| Formula | Symmetry | System | Method | Remark | Result |
|---|---|---|---|---|---|
| Cd3 Se1 Te2 | Imm2 | - | DFT (PBEsol) | - | unit cell dimension a 4.502 Å; b-axis lattice constant 13.50 Å; c 6.341 Å |
| (110) chalcopyrite-type ZnSnSb2 surface | - | t_film = 4.5 Å | HSE03 | - | ionization potential (IP) 5.09 eV |
| tantalum tungsten nitride TaWN2 | Imm2 | (100) face, t_film = 5.8 Å | DFT (PBEsol) | - | near-Fermi-level density of states (DOS, window half-width ≈ 0.2 eV) 0.609 states/eV per atom |
| Ag4 Co2 Cu8 Ni1 Rh1 | P4mm | - | DFT-LDA | - | near-Fermi-level density of states (DOS, window half-width ≈ 0.4 eV) 0.848 states/eV per atom; spin polarization around the Fermi energy -48.92 %; largest atomic spin magnetic moment 1.340 Bohr magnetons |
| BN | P-6m2 | sheet, 3 layers | r2SCAN+rVV10 | - | ionization potential (IP) 6.02 eV |
| (100) Ba1 Cd1 F1 P1 surface | P4/nmm | t_film = 10.9 Å | DFT (PBE) | - | electron affinity (EA) 2.68 eV |
| yttrium scandium nitride YSc2N3 | P-3m1 | - | DFT (PBEsol) | - | cell volume per atom 12.2 Å³ per atom |
| titanium chromium selenide TiCrSe2 | P-3m1 | - | DFT (PBE) | - | net spin moment 0.93 Bohr magnetons per atom |
| Hg3 Mg3 S5 Se1 | P31m | - | MACE-MPA-0 (machine-learned potential) | - | K0 50 GPa |
| yttrium lead vanadium oxide YPb2VO6 | Amm2 | (010) face, t_film = 9.3 Å | vdW-DF | - | ionization potential (IP) 6.02 eV |
| β-ZrNCl | - | two-dimensional structure, thickness 1 layer | SevenNet-0+D3(BJ) (machine-learned potential) | - | cleavage energy 0.28 J m-2 |
| Cs3HF2 | Immm | neutral Cs vacancy (site 2 of 2), 30-atom cell, from the pure elements | MS2 | doubtful: it includes the strain energy of another functional's geometry | energy of formation 3.08 eV |